At the r²SCAN level, a C dopant on a B site (C_B) in cubic boron arsenide (F-43m, #216) shows a net atomic charge of C from Bader analysis, defect charge state +1 of -0.99 e and a net atomic charge of C from Bader analysis, defect charge state 0 of -0.95 e.
According to HSE06, interstitial C in an Mo(110)-electroded amorphous SiO2 stack with an areal O excess of 1.8 nm⁻² (at interface 1, within the outer electrode plane, coverage 8.9×10¹³ cm⁻²) (remark: one site in one model) has a carbon Bader charge of -1.43 e.